DFT results

Cs₂(C₆HO₄Cl₂)₂(C₆H₂O₄Cl₂)·6H₂O [P1̄, no. 2]
functional: r2SCAN+SOC
hole-band spin splitting: 0.00 meV
k-linear spin-splitting coefficient of the valence band: 0.00 eV Å
spin-splitting energy ΔE (CB): 0.00 meV
conduction-band spin-splitting coefficient α: 0.00 eV Å

LuCa₂SbO₆ [R3̄, no. 148]
functional: r2SCAN+SOC
hole-band spin splitting: 0.00 meV
k-linear spin-splitting coefficient of the valence band: 0.00 eV Å
spin-splitting energy ΔE (CB): 0.00 meV
conduction-band spin-splitting coefficient α: 0.00 eV Å

CsNaPtCl6 [P312]
functional: r2SCAN+rVV10 shifted to the HSE06 gap
E_onset (direct absorption, α = 1/μm): 3.68 eV
theoretical offset of the absorption onset above the band gap: 0.03 eV
E_onset (direct absorption, α = 10/μm): 4.45 eV
direct absorption coefficient at 589 nm: 0.00 per μm
ideal PCE at 0.5 μm absorber thickness (direct transitions only): 0.6 %

CuCoZr₄ [P4/mmm, no. 123]
functional: r2SCAN
net spin moment: 0.00 Bohr magnetons per atom

NiCu2Al4 [I4/mmm]
functional: r2SCAN
reflectivity at 450 nm: 63 %
reflectivity at 550 nm: 64 %
reflectivity at 633 nm: 58 %
reflectivity at 650 nm: 57 %

MgSO₄·5H₂O [P1̄, no. 2]
functional: GW (G₀W₀@r2SCAN)
theoretical bandgap: 9.41 eV

Al₁₅Cu₂Pt₃La₅ [I4mm, no. 107]
functional: r2SCAN
CIELAB lightness L*: 80
CIELAB a*: 2
color parameter b*: 2
C* (CIELAB color): 3

Be₉Nb₂Hf [R3̄m, no. 166]
functional: r2SCAN
dNN(Be–Be): 2.19 Å
dNN(Nb–Be): 2.63 Å
dNN(Hf–Be): 2.65 Å